{"compound": "ErCu₂Si₂(101) surface", "space_group": "I4/mmm, no. 139", "system": "Cu-terminated, with Si beneath", "method": "r²SCAN", "WF [eV]": 4.8}